[HSE06 ΔSCF on r2SCAN geometries] InGaZnO4 with an amorphous structure, In atom (with a share of the trapped electrons; neighbours O at 2.12, 2.15, 2.26 and 2.29 Å; nearest metal Zn at 2.99 Å; 2.86 Å from the defect) at interstitial H (charge -1; as a hydroxyl; nearest metals Zn at 2.6 Å, Zn at 2.7 Å, In at 2.7 Å, In at 2.9 Å and Zn at 3.4 Å) (remark: not checked against measurements; a learned potential made the glass; it may ionize in a larger cell; metals trap two of the electrons, and in HSE06 such forms are almost never as stable as charge +1; without the cell's charged background, about 0.2 eV higher per unit of positive charge): core-level In 3d binding-energy shift (relative to its element's mean in the defect-free film) = -0.89 eV